First-principles data

With ωB97X-D3(BJ), we obtain for gaseous ScCl2(NHtBu)⁻ (doublet, anion of: (tert-butylamido)dichloroscandium) a Hirshfeld charge on the Sc atom of 0.20 e, a Hirshfeld charge on each Cl atom of -0.41 e, a Hirshfeld charge on the tert-butylamido ligand of -0.38 e, a Hirshfeld spin population on the Sc atom of 0.92, a Hirshfeld spin population on each Cl atom of 0.02 and a Hirshfeld spin population on the tert-butylamido ligand of 0.04.